Calculated properties

crystal; space group; system; functional; result
Ir2SrGe2; I4/mmm, no. 139; (100) slab, 8.4 Å thin film; r²SCAN; calculated VBM–CBM gap 0.00 eV
IrRhNi2Al4; -; (11-20) film, about 8 Å thick ({110} on the underlying cubic axes), with Co for the outermost Al; PBEsol; "D(E) averaged from about 0.2 eV below to about 0.2 eV above E_F 1.212 states/eV per atom; spin polarization around the Fermi energy -64.54 %; maximum site-projected spin moment 1.796 μ_B"
HfNb4N5; I4/m; (100) surface, 7.0 Å film; r²SCAN+SOC; work function Φ 3.11 eV
InNiCoHf; F-43m, no. 216; (110) slab, 8.7 Å thin film; HSE06; "D(E) averaged from about 0.2 eV below to about 0.2 eV above E_F 0.389 states/eV per atom; spin polarization around the Fermi energy -10.78 %; maximum site-projected spin moment 1.681 μ_B"